Simulation summary

H2S/Si(111)-(2×2) adatom/rest-atom reconstruction (bare), coverage 0.65 per nm², intact
functional: RPA+rSE@PBEsol//r2SCAN+rVV10
remark: this method missed its lab check; at best metastable, as a reacted form is lower in r2SCAN+rVV10
binding energy to the surface (negative if bound): -0.32 eV

Ru(tmm)(CO)3 adsorbed on Ru(0001) precovered with 10.1 H per nm², 1.59 nm² cell, tmm: trimethylenemethane
functional: rev-vdW-DF2
remark: this method missed its lab check on clean surfaces; an adsorbed state may be short-lived; the search may have missed a lower arrangement of the layer
ΔE_ads (negative for stable adsorption): -2.71 eV
ΔΔE_ads vs. clean surface (positive = weaker binding): 0.69 eV